When Cu2HfSn2Y (#164) is calculated with r²SCAN, the plasma frequency is 3.53 eV, the rms Fermi velocity is 5.48 ×10⁵ m/s, the resistivity times mean free path is 22.1 ×10⁻¹⁶ Ω m², the lowest plasma frequency is 1.99 eV, the highest plasma frequency is 4.09 eV and the resistivity times mean free path along best axis is 16.7 ×10⁻¹⁶ Ω m².